Q: What does r2SCAN give for As substituting for Si at the coincidence interface of Si-terminated NiSi2(111) with Ti-terminated TiN(111) (one solute atom per 0.88 nm², matched at 7:12 surface cells, rotated by 10.9°, TiN strained by -2.8% and -2.8%) (remark: not checked against measurements; an idealized interface, with no sites tried inside the TiN; the conductor would break within itself first)?
A: The free surface segregation energy, bulk NiSi$_{2}$ substitutional site → NiSi$_{2}$ fracture surface (negative when surface-bound) is -1.22 eV.